ωB97X-D3(BJ) gives the reactant complex of the gas-phase ligand exchange WH2Cp2 + AlI3 → WHCp2I + AlHI2 (in the singlet electronic state) a W–H separation for the bond that undergoes scission in the reaction of 1.70 Å, a Mayer bond order (MBO) of the W–H bond cleaved during the reaction of 0.74, an Al–I separation for the bond that undergoes scission in the reaction of 2.53 Å, a Mayer bond order (MBO) of the Al–I bond cleaved during the reaction of 1.03, a distance between the W and I atoms that become bonded in the reaction of 4.35 Å and a W–I Mayer BO (bond made in the reaction) of 0.03.
ωB97X-D3(BJ) gives the transition state of the gas-phase silylation WH2Cp2 + Si2Cl6 → WH(SiCl3)Cp2 + SiHCl3 (on the singlet potential energy surface) a breaking tungsten–hydrogen bond distance of 1.72 Å, a MBO(W–H) for the breaking bond of 0.52, a d(Si–Si) of the breaking bond of 2.99 Å, a MBO(Si–Si) for the bond being broken of 0.46, a distance between the W and Si atoms of the bond being made of 2.57 Å and a forming-bond W-Si Mayer BO of 0.85.
ωB97X-D3(BJ) gives the metathesis reaction WH(O)Cl3 + BH3 → WH2(O)Cl2 + BH2Cl in the gas phase a r(W–H) for the bond formed in the first product of 1.68 Å, a Mayer bond order (MBO) of the newly formed W–H bond in the first product of 0.92 and a Hirshfeld charge q(W) in the first product of 0.60 e.
ωB97X-D3(BJ) predicts that the gas-phase insertion WH2Cp2 + GeH2 → WH(GeH3)Cp2 has a length of the first reactant's tungsten–hydrogen bond undergoing reaction of 1.70 Å, a Mayer bond order in reactant 1 of the W–H bond involved in the reaction of 0.90 and a Hirshfeld atomic charge on tungsten in reactant 1 of 0.17 e.